Simulation summary

α-cristobalite SiO$_2$(101) with 4.9 Q³ silanols/nm², surface O atom (bonded to Si, and to Si of the adsorbate; 0.1 Å above the adsorbate-free surface's top heavy atom) beside the adsorbed product of the step O-SiH2(NEt2)* + O3 → O-SiH(NEt2)(OOOH)* (earlier: SiH2(NEt2)2 binds at O-H and loses NEt2 as HNEt2), adsorption density 0.61 nm⁻² by r2SCAN+rVV10 (remark: the product may have lower forms) -> oxygen–silicon bond length 1.62 Å, surface–adsorbate O–Si bond length 1.62 Å